Q: What does DFT (r2SCAN) give for intermetallic Ti3Cu2Au2 in I4/mmm, no. 139?
A: The plasma frequency is 3.27 eV, the vF,rms is 4.27 ×10⁵ m/s, the figure of merit ρ0λ is 20.2 ×10⁻¹⁶ Ω m², the lowest Drude plasma frequency is 2.19 eV, the maximum plasma energy ħω_p is 3.69 eV and the best-axis ρλ is 15.9 ×10⁻¹⁶ Ω m².

Task: estimate the DFT (r2SCAN) result for intermetallic In3Ga9Al2 in Immm, no. 71.
Answer: plasma frequency 6.74 eV, vF,rms 10.1 ×10⁵ m/s, figure of merit ρ0λ 11.8 ×10⁻¹⁶ Ω m², lowest Drude plasma frequency 6.03 eV, maximum plasma energy ħω_p 7.64 eV and best-axis ρλ 9.57 ×10⁻¹⁶ Ω m²

Task: estimate the DFT (r2SCAN) result for C1 S2 Te3 Y6 in C2/m, no. 12.
Answer: plasma frequency 3.22 eV, vF,rms 4.90 ×10⁵ m/s, figure of merit ρ0λ 24.0 ×10⁻¹⁶ Ω m², lowest Drude plasma frequency 2.09 eV, maximum plasma energy ħω_p 3.66 eV and best-axis ρλ 18.9 ×10⁻¹⁶ Ω m²

Task: estimate the DFT (r2SCAN) result for rock-salt ZrAs.
Answer: plasma frequency 6.12 eV, vF,rms 7.54 ×10⁵ m/s and figure of merit ρ0λ 10.2 ×10⁻¹⁶ Ω m²

Q: What does DFT (r2SCAN) give for Al1 Ga2 Pd1 Pt2 Zr3 in Amm2, no. 38?
A: The plasma frequency is 3.07 eV, the vF,rms is 5.24 ×10⁵ m/s, the figure of merit ρ0λ is 27.7 ×10⁻¹⁶ Ω m², the lowest Drude plasma frequency is 0.85 eV, the maximum plasma energy ħω_p is 5.16 eV and the best-axis ρλ is 9.82 ×10⁻¹⁶ Ω m².

Q: What does DFT (r2SCAN) give for UNi2As2 (uranium nickel arsenide) in P4/nmm, no. 129?
A: The plasma frequency is 2.14 eV, the vF,rms is 2.40 ×10⁵ m/s, the figure of merit ρ0λ is 28.1 ×10⁻¹⁶ Ω m², the lowest Drude plasma frequency is 2.10 eV, the maximum plasma energy ħω_p is 2.16 eV and the best-axis ρλ is 25.4 ×10⁻¹⁶ Ω m².

Task: estimate the DFT (r2SCAN) result for C14 NbCr2.
Answer: plasma frequency 2.39 eV, vF,rms 1.82 ×10⁵ m/s, figure of merit ρ0λ 16.8 ×10⁻¹⁶ Ω m², lowest Drude plasma frequency 2.31 eV, maximum plasma energy ħω_p 2.55 eV and best-axis ρλ 13.4 ×10⁻¹⁶ Ω m²

Task: estimate the DFT (r2SCAN) result for intermetallic Ni3Pt2Cu3 in Pmmm, no. 47.
Answer: plasma frequency 5.51 eV, vF,rms 4.48 ×10⁵ m/s, figure of merit ρ0λ 9.30 ×10⁻¹⁶ Ω m², lowest Drude plasma frequency 5.34 eV, maximum plasma energy ħω_p 5.69 eV and best-axis ρλ 8.13 ×10⁻¹⁶ Ω m²

Task: estimate the DFT (r2SCAN) result for YRh3Ge2 (yttrium rhodium germanide) in P6_3/mmc, no. 194.
Answer: plasma frequency 5.04 eV, vF,rms 6.62 ×10⁵ m/s, figure of merit ρ0λ 13.5 ×10⁻¹⁶ Ω m², lowest Drude plasma frequency 3.87 eV, maximum plasma energy ħω_p 5.54 eV and best-axis ρλ 11.1 ×10⁻¹⁶ Ω m²

Task: estimate the DFT (r2SCAN) result for intermetallic La2Ni4Ga5 in Fmmm, no. 69.
Answer: plasma frequency 3.48 eV, vF,rms 4.36 ×10⁵ m/s, figure of merit ρ0λ 18.5 ×10⁻¹⁶ Ω m², lowest Drude plasma frequency 2.64 eV, maximum plasma energy ħω_p 3.96 eV and best-axis ρλ 15.5 ×10⁻¹⁶ Ω m²

Task: estimate the DFT (r2SCAN) result for intermetallic TiNiRhPt in Pmmm, no. 47.
Answer: plasma frequency 4.00 eV, vF,rms 4.83 ×10⁵ m/s, figure of merit ρ0λ 16.0 ×10⁻¹⁶ Ω m², lowest Drude plasma frequency 3.41 eV, maximum plasma energy ħω_p 4.42 eV and best-axis ρλ 13.3 ×10⁻¹⁶ Ω m²

Q: What does DFT (r2SCAN) give for intermetallic Y5Pd2Al4 in Pbam, no. 55?
A: The plasma frequency is 2.65 eV, the vF,rms is 3.21 ×10⁵ m/s, the figure of merit ρ0λ is 25.6 ×10⁻¹⁶ Ω m², the lowest Drude plasma frequency is 1.48 eV, the maximum plasma energy ħω_p is 3.80 eV and the best-axis ρλ is 13.9 ×10⁻¹⁶ Ω m².